Calculated properties

[harmonic transition-state theory on RPBE//rev-vdW-DF2] reaction Al(Me-amd)* → Al* + Me-amd* on Al-terminated θ-CuAl2(001) precovered with 10.9 Al per nm², 1.46 nm² cell, Me-amd: N,N'-dimethylacetamidinate (remark: an adsorbed state may be short-lived; the saddle has no imaginary mode on a rigid slab; the surface itself rearranges): log10 of the reverse rate constant in s⁻¹ at 300 °C, per site at unit coverages = 7.2
[harmonic transition-state theory on r2SCAN+rVV10//rev-vdW-DF2] the reaction AlHI* → AlH* + I* on Al/Ir-terminated IrAl(110) (remark: the same calculation in rev-vdW-DF2 missed its lab check on barriers; the barrier may be far too high, as the path may not begin at the reactant's lowest pose; DFT didn't follow the whole path; the saddle is mainly another motion than the bond's breaking): log10 of the reverse rate constant in s⁻¹ at 300 °C, per site at unit coverages = 6.6